First-principles data

We ran r2SCAN+rVV10 on the etch step (*Si)SiF3 + F(g) → *Si• + SiF4(g) (F• breaking the last Si-Si back bond; once the site has reacted with 2 F2) on Si(111) with one F on each top Si atom (simulation cell with a 1.15 nm² cross-section parallel to the surface) (remark: an adsorbed atom starts beneath the surface) and found that its ZPE correction to the reaction energy (separated reactants → separated products) is 0.05 eV.
We ran r2SCAN+rVV10 on wurtzite-structure AlN ((0001) film under -1% biaxial strain, lowest of the unconstrained polarization-reversal paths found, 48 f.u. reversed) (remark: not checked against measurements) and found that its ferroelectric switching barrier is 101.4 meV per formula unit.
We ran r2SCAN + SOC on tetragonal CaAu2Ge2 in No. 139 (r2SCAN-relaxed structure) and found that its areal ballistic conductance for transport normal to the (001) plane is 0.601 ×10¹⁵ S/m², its areal ballistic conductance for transport normal to the (100) plane is 0.467 ×10¹⁵ S/m², its areal ballistic conductance for transport normal to the (110) plane is 0.454 ×10¹⁵ S/m², its areal ballistic conductance for transport normal to the (101) plane is 0.489 ×10¹⁵ S/m² and its areal ballistic conductance for transport normal to the (111) plane is 0.470 ×10¹⁵ S/m².
When CH3CCH adspecies on the Si termination of Mo3Si(110) is calculated with rev-vdW-DF2 (remark: this method missed its lab check on binding energies), the Gibbs free energy change on adsorption (harmonic) at 200 °C and 10 Pa is -0.90 eV, the Gibbs free energy change on adsorption (harmonic) at 300 °C and 10 Pa is -0.63 eV and the Gibbs free energy change on adsorption (harmonic) at 400 °C and 10 Pa is -0.37 eV.
When an O atom (in C4H9O; bonded to C, and to 3 Ru of the surface) of reacted butanal (turned into C4H9O (with H from the slab, on Ru)) on Ru(0001), with a full layer of H in fcc hollows (coverage 0.99 per nm²) is calculated with PBEsol ΔSCF on r2SCAN+rVV10 geometries (remark: its lab check passed, but had no case like this; other products may be lower), the BE(O 1s) relative to the Fermi edge with single-line experimental calibration is 531.50 eV.
When a fully strained (unrelaxed in-plane) epitaxial Au layer on Rh(100) (2 ML film) is calculated with r2SCAN+rVV10, the electronic work function (EWF) is 5.33 eV, the shortest distance between the first layer and substrate Rh atoms is 2.86 angstrom, the QTAIM (Bader) charge per atom of the first layer is -0.05 e, the absolute Hirshfeld spin moment per atom of the top layer is 0.00 μB and the surface-layer d-band centre with respect to the Fermi level is -3.66 eV.
We ran ωB97X-D3(BJ) on gaseous AlMePh⁺ (singlet, cation of: methyl(phenyl)aluminium) and found that its minimum Al–C distance between central atom and ligand is 1.884 angstrom, its longest Al–C distance from the central atom to a ligand is 1.905 angstrom and its θ_C-Al-C is 180 degrees.
We ran RPBE on rescaled rev-vdW-DF2 geometries on Ag substituting for one Al atom at a depth of 2.2 Å in Al/Ir-terminated IrAl(110) (remark: the same calculation in rev-vdW-DF2 missed its lab check on pure metals) and found that its substitution energy of Ag for Al relative to bulk Ag and bulk Al is 3.63 eV and its segregation energy ΔE_seg referenced to a like site 4.4 Å beneath the surface (negative values favour this site) is 0.24 eV.
We ran PBE0-D3(BJ)//ωB97X-D3(BJ) on gaseous TiEtCl2⁻ (triplet, rearranged, anion of: dichloro(ethyl)titanium) (remark: the singlet is spin-contaminated, so the true gap is probably about twice this) and found that its ΔE_elec(singlet − triplet) is 0.27 eV.
We ran HSE06 on r2SCAN geometries on a Zn atom (bonded to 4 O; 3.43 Å from the defect) at interstitial H (charge -1; as H on metal; nearest metals In at 1.8 Å, Ga at 2.4 Å, In at 2.6 Å, In at 3.2 Å and Zn at 3.4 Å) in a-InGaZnO (In:Ga:Zn = 2:1:1) (remark: such values missed their lab check; a learned potential made the glass; usually not the lowest form at this charge; includes a lasting rearrangement of the glass) and found that its C_Q (e²qQ/h) of ⁶⁷Zn is 27.2 MHz.
When the reaction cyclo[CH2CH2CH2CHCH]* → cyclo[CH2CH2CHCHCH]* + H* on Si-terminated C49-TiSi2(021) (axes a < c < b) is calculated with optB88-vdW//rev-vdW-DF2 (remark: the same calculation in rev-vdW-DF2 missed its lab check), the E_TS − E_IS, with the adsorbed reactant as initial state is 1.26 eV and the apparent activation energy relative to the gas-phase reactant is 0.03 eV.
We ran ωB97M-V/SMD//B3LYP-D4 on the conversion of HF and SiF3(SiH2OH) to SiHF3 and SiH2F(OH) in an aqueous medium (un-ionized molecules at 1 M in pure water, without explicit solvation) (remark: checked against only a few measurements; the continuum hydrates HF too weakly) and found that its ΔG_rxn at 25 °C is -162.9 kJ/mol and its reaction energy (electronic, no ZPE or thermal corrections) is -156.6 kJ/mol.
When an O atom (bonded to 2 Ga and 1 Zn; 3.49 Å from the defect) at interstitial H (charge -1; as a hydroxyl; nearest metals Ga at 2.5 Å, Ga at 2.6 Å, Ga at 2.6 Å, In at 2.7 Å and Ga at 3.4 Å) in a-InGaZnO (In:Ga:Zn = 1:2:1) is calculated with r2SCAN meta-GGA (remark: such values missed their lab check; a learned potential made the glass; metals trap two of the electrons, and in HSE06 such forms are almost never as stable as charge +1; includes a lasting rearrangement of the glass), the ¹⁷O C_Q is 5.06 MHz and the quadrupole asymmetry parameter η is 0.24.
We ran GGA-PBEsol on the band of the Mo-Cl stretch of Cl bonded to Mo (one mode per cell) at the reacting site after the step O-MoCl4* + H2O + H2O → O-MoCl3(OH)* + HCl + H2O (earlier: MoCl5 binds at O-H and loses Cl as HCl) on α-cristobalite SiO2(101) with 4.9 single silanols per nm² (1.6 nm² cell) (remark: the product may have lower forms) and found that its mean internuclear distance r of the bonds taking part in the stretch is 2.250 angstrom.
When the aqueous cleavage of the Si-N bond of Si(NH2)(OH)2-NH2 (a cluster model of silicon nitride) by HF (3 further explicit waters, etchant at 1 mol/L, associative path) is calculated with ωB97M-V/C-PCM//B3LYP-D4 (remark: this method missed its lab check; ωB97M-V's Si-N barriers are far below those from measured etch rates), the Δ‡G at 25 °C (greatest increase from the reactants or any preceding local minimum) is 25.4 kJ/mol and the log₁₀(k_TST/s⁻¹) per bond (25 °C, [etchant] = 1 M) is 8.3.
We ran r2SCAN+rVV10 on ZrCl4 on amorphous HfO2 with 6.7 OH/nm² (non-dissociative adsorption, θ = 0.84 nm⁻²) (remark: one small patch, and a learned potential made the glass; a bond of the surface opens) and found that its Bader net charge on the adsorbed molecule or its fragments is -0.19 e and its vacuum energy level shift on adsorption is 1.19 eV.
We ran transition-state theory with Eckart tunneling on ωB97M-V//ωB97X-D3(BJ) on the bimolecular gas-phase abstraction step OH + Si(CH3)4 → H2O + Si(CH2)(CH3)3 and found that its decadic logarithm of the reaction rate constant in cm³ per molecule per second at 100 °C in the high-pressure limit is -12.1, its decadic logarithm of the reaction rate constant in cm³ per molecule per second at 200 °C in the high-pressure limit is -12.1, its decadic logarithm of the reaction rate constant in cm³ per molecule per second at 300 °C in the high-pressure limit is -12.0 and its decadic logarithm of the reaction rate constant in cm³ per molecule per second at 400 °C in the high-pressure limit is -11.9.
When the reaction SiCl2(g) + H* → SiHCl2* (insertion in a surface bond) at a surface Ge atom next to Ge on (2×1) phase of H-covered Si(001) (cell cross-section 2.36 nm² parallel to the surface) is calculated with transition-state theory on r2SCAN+rVV10 (remark: not checked against measurements), the log₁₀ of the first-order rate constant for reaction from the adsorbed state, in s⁻¹, at 800 °C is 10.1 and the log₁₀ of the first-order rate constant for reaction from the adsorbed state, in s⁻¹, at 1000 °C is 10.5.
When a Si dangling bond (backed by three C) (charge -1; 0.6 Å into the 4H-SiC from the interface; nearest its centre are Si at 0.0 Å, C at 1.9 Å and C at 2.0 Å) in a stack of SiO2 on (11-20)-oriented SiC (4H polytype) is calculated with PBEsol on HSE06 geometries (remark: atoms' shifts narrowly missed their lab check; one small model of the interface), the defect-induced initial-state Si 2p binding-energy shift averaged over 2 atoms 2.9 Å from the defect center is -0.55 eV, the defect-induced initial-state ΔE_B(C 1s) for one atom at a distance of 3.0 Å from the defect center is -0.50 eV, the defect-induced initial-state ΔE_B(Si 2p) for one atom at a distance of 3.1 Å from the defect center is -0.61 eV, the defect-induced initial-state Si 2p binding-energy shift for one atom 3.2 Å from the defect center (lower-valued of 2 site types at that distance) is -0.63 eV, the defect-induced Si 2p BE shift without final-state effects (one atom 3.2 Å from the defect center, higher signed value of the 2 site types there) is -0.57 eV and the defect-induced initial-state Si 2p binding-energy shift averaged over 2 atoms 3.3 Å from the defect center is -0.59 eV.
When the fragmentation of adsorbed Ta(CO)2 into Ta(CO) and CO adspecies on Si-terminated TaSi2(10-12) is calculated with rev-vdW-DF2 (remark: this method puts whole depositions too far uphill; the surface itself rearranges), the reaction energy for separately adsorbed reactants and products is -0.21 eV.
When the Ni vacancy on Ni/Si-terminated fluorite NiSi2(110) (unreconstructed surface) is calculated with r2SCAN meta-GGA (remark: not checked against measurements; its lowest form is Si vacancy plus Si on Ni's site; which defect holds an off-stoichiometry is unsure; this ideal face wouldn't be stable in equilibrium), the E_f,eff (300 °C, stoichiometric bulk reference) is -0.19 eV.
When the H interstitial in monoclinic ZrO2 in No. 14 (most favourable atomic arrangement for each defect charge) is calculated with DD-r2SCAN (remark: not checked against measurements), the min eig(P_ij), elastic dipole tensor, q = +1, E_F − E_VBM = 0 (positive for expansion) is -2.7 eV, the intermediate principal component of the defect elastic dipole in charge state +1, Fermi energy at the valence-band maximum, positive for a defect that expands the host is 0.0 eV and the elastic dipole tensor, max. principal value (q = +1, E_F at VBM, > 0 for expansion) is 5.2 eV.
We ran r2SCAN-D4//ωB97X-D3(BJ) on the gas-phase dissociative ionization e⁻ + SiI(NMe2)3 → Si(NMe2)3 + I⁺ + 2 e⁻ (remark: not checked against measurements) and found that its 0 K thermochemical threshold energy is 13.82 eV.
When Cr on the Al site in monoclinic ScAl7N8 in No. 8 (chemically ordered alloy, 2a site, 4 N neighbors, mean bond length 1.91 Å) is calculated with r2SCAN meta-GGA, the Bader charge on Cr for defect charge state q = +3 is 1.90 e, the Bader charge on Cr for defect charge state q = +2 is 1.84 e, the Bader charge on Cr for defect charge state q = +1 is 1.75 e, the Bader charge on Cr for defect charge state q = 0 is 1.58 e, the Bader charge on Cr for defect charge state q = -1 is 1.28 e and the Bader charge on Cr for defect charge state q = -2 is 0.87 e.
We ran scalar-relativistic PBE0 on an isolated system of one neutral copper atom and one neutral niobium atom (head-on impact, CM-frame energies, lowest electronic state obtained) (remark: not checked against measurements) and found that its minimum internuclear distance at a collision energy of 1 eV is 1.856 angstrom, its minimum internuclear distance at a collision energy of 3 eV is 1.727 angstrom, its minimum internuclear distance at a collision energy of 10 eV is 1.511 angstrom, its minimum internuclear distance at a collision energy of 30 eV is 1.284 angstrom, its minimum internuclear distance at a collision energy of 100 eV is 1.030 angstrom and its minimum internuclear distance at a collision energy of 300 eV is 0.809 angstrom.
When the first transition state in the aqueous cleavage of the Si-N bond of Si(NHSiH3)(NH2)2-NHSiH3 (a cluster model of silicon nitride) by water (helped by H3PO4) (3 further explicit waters, etchant at 1 mol/L, associative path; at this point: Si-O forms) is calculated with ωB97M-V/SMD//B3LYP-D4, the Si–N(leaving group) Wiberg bond index is 0.82, the IAO partial charge of the central Si is 1.75 e, the q_IAO(leaving N) is -1.19 e and the Si-O Wiberg bond order (forming bond) is 0.09.
We ran optB88-vdW//PBE0-D3(BJ) on the gas-phase reaction NO → N + O (remark: not checked against measurements) and found that its ΔH_rxn at 298 K is 679.0 kJ/mol.
When a Zn atom (bonded to 4 O at 1.92 to 2.12 Å) in amorphous InGaZnO4 (defect-free, quenched sample 4) is calculated with r2SCAN with semicore states (remark: such values missed their lab check; a learned potential made the glass), the C_Q (e²qQ/h) of ⁶⁷Zn is 27.9 MHz.
We ran r2SCAN+rVV10 on the reaction O-H* + HfI4 → O-HfI3* + HI (first ligand exchange) on (0001)-oriented α-Al2O3 with a hydroxylated surface, 15.3 bridge-bonded OH per nm² (cell cross-section 1.37 nm² parallel to the surface) and found that its difference in zero-point energy between the transition state and the separated reactants is -0.20 eV and its ZPE correction to the reaction energy, separated reactants → separated products is -0.18 eV.
When W on B's site in h-BN in P63/mmc (with the pure elements as reservoirs) is calculated with HSE06 hybrid DFT (remark: a hybrid suits this metal reservoir poorly; not checked against measurements), the defect formation energy at mid-gap is 7.81 eV, the q minimizing the formation energy E_f(q) at E_F = E_g/2 above the VBM is 1 e, the defect formation energy at the valence band maximum (q = +2) is 4.08 eV, the defect formation energy at the valence band maximum (q = +1) is 5.05 eV, the defect formation energy at the valence band maximum (q = 0) is 8.12 eV and the defect formation energy at the valence band maximum (q = -1) is 11.91 eV.
We ran RPBE//rev-vdW-DF2 on the reaction cyclo[CCCHCHCHCH]* → cyclo[CCCCHCHCH]* + H* on Al-terminated RuAl(100) and found that its E_TS − E_IS, with the adsorbed reactant as initial state is 2.02 eV.
We ran r2SCAN + T-matrix and Boltzmann transport on the Ti interstitial in cubic diamond (C) (neutral charge state, defect density 1×10²⁰ cm⁻³) (remark: this method missed its lab check) and found that its average inverse relaxation time for phonon-defect scattering at 4 THz is 1.3 ns⁻¹, its average inverse relaxation time for phonon-defect scattering at 6 THz is 8.9 ns⁻¹, its average inverse relaxation time for phonon-defect scattering at 8 THz is 66 ns⁻¹, its average inverse relaxation time for phonon-defect scattering at 12 THz is 200 ns⁻¹, its average inverse relaxation time for phonon-defect scattering at 16 THz is 230 ns⁻¹ and its average inverse relaxation time for phonon-defect scattering at 24 THz is 230 ns⁻¹.